DFT results

single Li adatom on free-standing pristine graphene under 6% biaxial tensile strain, at the first-order saddle point of the penetration path
functional: r2SCAN+rVV10
atom-to-midplane distance of the sheet: 0.00 Å
Bader charge of Li: 0.81 e
nearest-neighbour Li–C distance: 1.65 Å
E_def of the sheet: 1.60 eV

H interstitial (H_i) near the interface, nitrided SiO2 on 4H-SiC polar faces, 4.9 Å into the 4H-SiC from interface 1, the Si face, (0001), of 4H-SiC against nitrided SiO2, bonded to 1 C + 1 Si at charge +1, bonded to 4 Si at charge -1
functional: r2SCAN
remark: one site in one model; a metastable level in HSE06; its depth differs with its charge; the same calculation in HSE06 missed its lab check
position of the 0/-1 charge transition level relative to the valence-band maximum of 4H-SiC: 0.84 eV

amorphous-phase InGaZnO4, Ga atom (with a share of the trapped electrons; neighbours O at 1.90, 1.93 and 1.94 Å; nearest metal Zn at 2.49 Å; 3.8 Å from the defect) at an O vacancy (charge 0; the missing O was bonded to 2 Ga and 1 Zn; nearest metals Ga at 2.3 Å, Zn at 2.7 Å, Ga at 3.1 Å, Ga at 3.2 Å and Zn at 3.5 Å)
functional: HSE06 on r2SCAN geometries
remark: such values missed their lab check; a learned potential made the glass; includes a lasting rearrangement of the glass
⁷¹Ga QCC (C_Q): -25.8 MHz
ηQ: 0.21

amorphous phase of In-Ga-Zn-O with 3:1:2 cation stoichiometry, H atom (of a hydroxyl; nearest O at 0.984 and 1.99 Å; its O has Zn at 2.09 Å (which has 4 O), In at 2.20 Å (5 O), In at 2.33 Å (6 O)) at interstitial H (charge -1; as a hydroxyl; nearest metals Zn at 2.3 Å, Zn at 2.5 Å, In at 2.8 Å, In at 2.8 Å and Zn at 2.9 Å)
functional: LAK on r2SCAN geometries
remark: such values missed their lab check, which had only other elements; a learned potential made the glass; it may ionize in a larger cell; metals trap two of the electrons, and in HSE06 such forms are almost never as stable as charge +1
²H NMR quadrupolar coupling parameter C_Q: 0.243 MHz
ηQ: 0.02

baddeleyite-type HfO2, point defect Be_Hf, total magnetic moment 1 μB for q = -1 and 0 μB for q = -2
functional: r2SCAN
remark: it has rearranged away from the named sites; one charge is never the lowest (negative U); such energies were too low in their lab check
vertical emission energy for radiative electron capture at charge state -1: 3.08 eV

molybdenum silicide (MoSi2), ledge along [1-11] on the (110)-oriented surface, C11b structure, unreconstructed, one layer high, from the vicinal (2 1 -1) surface with terraces 5.9 Å wide, second lowest-energy edge termination in PBEsol at midway chemical potentials, whose least coordinated atom is Si with 5 neighbours, with 1 more Si atom per period than the crystal and its terraces would have, for the Si atom with 8 neighbours within 3.13 Å
functional: PBEsol
displacement u⊥ from the bulk lattice site (normal to the vicinal plane, positive outwards): -0.05 Å
average bond length change relative to bulk: -0.6 %

β-Si3N4(0001) with 6.0 NH2 and 6.0 NH per nm², band of the N-H stretch of weakly hydrogen-bonded NH bonded to two Si (3 modes per cell) at the reacting site before the step N-H* + Hf(OMe)4 → N-Hf(OMe)3* + MeOH, 1.5 nm² cell
functional: PBEsol
remark: such values missed their lab check in r2SCAN+rVV10
intensity-weighted mean harmonic frequency: 3162 1/cm

Hf in place of one Si atom in the top plane of the Si-terminated MnP-type RhSi(011) surface, b < a < c setting
functional: BEEF-vdW on rescaled rev-vdW-DF2 geometries
remark: the same calculation in rev-vdW-DF2 missed its lab check on pure metals; reference state: a whole plane shifted sideways, so it may depend on the slab's size
segregation energy relative to the equivalent site 4.2 Å below the surface (negative if this site is favored): -0.75 eV

hydroxylated α-quartz SiO2(0001) with 9.7 geminal silanols per nm², after adsorption of 5.6 HCl per nm², reaction HCl(g) → HCl(surface, split or whole), A = 1.44 nm² per surface cell
functional: HSE06//r2SCAN+rVV10
remark: not checked against measurements
mean differential reaction energy over the range from zero to this coverage: -0.15 eV
interval-averaged reaction energy (coverage from 4.2/nm² to the current coverage): -0.05 eV

MoH(CO)2 adsorbed on Mo(110)
functional: rev-vdW-DF2
shortest adsorbate-surface Mo-Mo bond length: 2.39 Å
closest C(ads)–Mo(surf) contact: 2.09 Å
closest O(ads)–Mo(surf) contact: 2.10 Å
closest H(ads)–Mo(surf) contact: 1.92 Å
longest Mo-C bond length in the adsorbate: 2.36 Å
r(Mo–O) within the adsorbate: 2.04 Å

uncharged aqueous species [Cu(HPO4)(H2O)4], square pyramidal, doublet, ligand bound by 1 phosphoryl O, protonated at phosphoryl O; ligand, in any protonation state: phosphate
functional: B3LYP-D4/C-PCM with no outer waters
O–H distance for the bond involving the most positive hydrogen atom: 0.972 Å
zero-point vibrational energy: 334.5 kJ mol⁻¹
ligancy of Cu: 5

cleavage of the In–O bond by aqueous HF2⁻ in the In(OH)F(H2O)-OIn(OH)2(H2O) cluster model of In2O3, 3 additional explicit water molecules, 1 M etchant, pathway in which the metal first binds the incoming group
functional: r2SCAN-D4/SMD//B3LYP-D4
remark: this method missed its lab check; includes the metal's uptake of water; the metal may hold too few waters; forms with a further bridge, which can be much lower, were left out
Gibbs energy change ΔG for forming the prereaction complex from the separated reactants at 25 °C: -86.4 kJ mol⁻¹
Gibbs free energy of the first transition state (In-F bond formation and In-O bond cleavage) relative to the separated reactants at 25 °C: -51.4 kJ mol⁻¹
ΔG(separated reactants → intermediate) at 25 °C, with the bond still intact and a new ligand other than water on the metal: -100.9 kJ mol⁻¹
Gibbs free energy change from the separated reactants to the product complex at 25 °C: -63.1 kJ mol⁻¹